DFT results

compound; space group; system; theory; result
hcp metallic silver; P6_3/mmc; -; DFT (PBEsol); "basal-plane resistivity scaling figure of merit (ρ0λ) 7.990 10⁻¹⁶ Ω m²; ρ0λ along c 8.755 10⁻¹⁶ Ω m²"
NiAs-type SnCu; -; -; DFT (PBE); "basal-plane resistivity scaling figure of merit (ρ0λ) 8.619 10⁻¹⁶ Ω m²; ρ0λ along c 10.19 10⁻¹⁶ Ω m²"
BaRu2; P6/mmm; -; DFT (PBE); "basal-plane resistivity scaling figure of merit (ρ0λ) 11.49 10⁻¹⁶ Ω m²; ρ0λ along c 24.85 10⁻¹⁶ Ω m²"
RuNi; R-3m; -; DFT (PBEsol); "basal-plane resistivity scaling figure of merit (ρ0λ) 4.444 10⁻¹⁶ Ω m²; ρ0λ along c 4.996 10⁻¹⁶ Ω m²"
MoNi; P4/mmm; -; DFT (PBE); "basal-plane resistivity scaling figure of merit (ρ0λ) 4.922 10⁻¹⁶ Ω m²; ρ0λ along c 7.510 10⁻¹⁶ Ω m²; GH 87.19 GPa; polycrystalline Young's modulus (Hill) 232.8 GPa; elastic constant C11 419.4 GPa; elastic constant C12 103.3 GPa"
TaMo2; I4/mmm; -; DFT (PBEsol); "basal-plane resistivity scaling figure of merit (ρ0λ) 8.312 10⁻¹⁶ Ω m²; ρ0λ along c 9.412 10⁻¹⁶ Ω m²"
HfTe2; P-3m1; at 6 GPa; PBE+D3(BJ); "basal-plane resistivity scaling figure of merit (ρ0λ) 16.67 10⁻¹⁶ Ω m²; ρ0λ along c 53.37 10⁻¹⁶ Ω m²"
3R-tantalum disulphide; R3m; -; PBE+D3(BJ); "basal-plane resistivity scaling figure of merit (ρ0λ) 10.99 10⁻¹⁶ Ω m²; ρ0λ along c 344.8 10⁻¹⁶ Ω m²"
MoAg; P4/nmm; -; DFT (PBE); "basal-plane resistivity scaling figure of merit (ρ0λ) 9.348 10⁻¹⁶ Ω m²; ρ0λ along c 9.515 10⁻¹⁶ Ω m²"
Hf2Au; I4/mmm; -; DFT (PBEsol); "basal-plane resistivity scaling figure of merit (ρ0λ) 18.84 10⁻¹⁶ Ω m²; ρ0λ along c 21.14 10⁻¹⁶ Ω m²"
1T-titanium(IV) selenide; -; pressurized to 1 GPa; PBE+D3(BJ); "basal-plane resistivity scaling figure of merit (ρ0λ) 23.32 10⁻¹⁶ Ω m²; ρ0λ along c 48.60 10⁻¹⁶ Ω m²"
palladium ditelluride; P-3m1; -; DFT (PBE); "basal-plane resistivity scaling figure of merit (ρ0λ) 13.02 10⁻¹⁶ Ω m²; ρ0λ along c 15.71 10⁻¹⁶ Ω m²"
body-centered tetragonal indium metal; -; pressurized to 3 GPa; WC; "basal-plane resistivity scaling figure of merit (ρ0λ) 6.385 10⁻¹⁶ Ω m²; ρ0λ along c 7.056 10⁻¹⁶ Ω m²"
hcp zirconium; -; -; DFT (PBE); "basal-plane resistivity scaling figure of merit (ρ0λ) 16.06 10⁻¹⁶ Ω m²; ρ0λ along c 10.83 10⁻¹⁶ Ω m²"
TiMoSi; P3m1; -; DFT (PBEsol); "basal-plane resistivity scaling figure of merit (ρ0λ) 12.87 10⁻¹⁶ Ω m²; ρ0λ along c 19.48 10⁻¹⁶ Ω m²"
hexagonal close-packed lutecium; -; -; DFT (PBEsol); "basal-plane resistivity scaling figure of merit (ρ0λ) 13.41 10⁻¹⁶ Ω m²; ρ0λ along c 5.809 10⁻¹⁶ Ω m²"